First-principles data

Within LAK on r2SCAN geometries, an O atom (bonded to 2 In and 1 Ga; 3.15 Å from the defect) at interstitial H (charge -1; as H on metal; nearest metals In at 1.7 Å, Zn at 2.8 Å, Ga at 3.6 Å and Ga at 3.8 Å) in InGaZnO4 in a low-density amorphous state at 4.75 g/cm³ (remark: such values missed their lab check; a learned potential made the glass; usually not the lowest form at this charge) is found to have an oxygen-17 quadrupolar coupling C_Q of 4.89 MHz.